First-principles data

Q: What does r2SCAN+rVV10 give for LaNbF7 [C2/m]?
A: The theoretical density is 4.89 g/cm³, the decomposition energy ΔEd (compound minus competing phases) is 44 meV/atom and the cohesion energy is 5.71 eV/atom.

Q: What does r²SCAN give for trigonal CeSi2O6 [P-31m]?
A: The theoretical density is 5.19 g/cm³, the decomposition energy ΔEd (compound minus competing phases) is 112 meV/atom and the cohesion energy is 6.51 eV/atom.

Task: estimate the r2SCAN+rVV10 result for Nb2SeO6 [P-1].
Answer: theoretical density 4.94 g/cm³, decomposition energy ΔEd (compound minus competing phases) 49 meV/atom and cohesion energy 6.07 eV/atom

Task: estimate the r²SCAN result for tetragonal BaSO4 [I41/amd].
Answer: theoretical density 4.48 g/cm³ and cohesion energy 5.14 eV/atom
Experimentally, BaSO4 (Pnma) has a cohesive energy of 2929 kJ/mol (298.15 K, enthalpy of atomisation at 298 K). Experimentally, BaSO4 (barite, Pnma) has a density of 4.47 g/cm³ (average for natural mineral samples).

Q: What does r2SCAN+rVV10 give for tetragonal ZnCrTiSe3S [P4/nmm]?
A: The theoretical density is 5.20 g/cm³, the decomposition energy ΔEd (compound minus competing phases) is 272 meV/atom, the cohesion energy is 3.92 eV/atom and the N(EF) is 0.22 per eV per atom.

Q: What does r²SCAN give for rock-salt BaS [Fm-3m]?
A: The theoretical density is 4.24 g/cm³ and the cohesion energy is 4.92 eV/atom.
Experiment gives it a density of 4.25 g/cm³ and a cohesive energy of 918 kJ/mol (heats of formation).

Q: What does PBEsol give for orthorhombic TiMoMnRu3Ga2 [Cmme]?
A: The theoretical density is 9.85 g/cm³, the decomposition energy ΔEd (compound minus competing phases) is 54 meV/atom and the N(EF) is 0.55 per eV per atom.

Task: estimate the r²SCAN result for orthorhombic CaSeO4 [Cmce].
Answer: theoretical density 3.67 g/cm³, decomposition energy ΔEd (compound minus competing phases) -112 meV/atom and cohesion energy 4.48 eV/atom
When CaSeO4 (tetragonal, I41/a) is measured, the density is 3.93 g/cm³.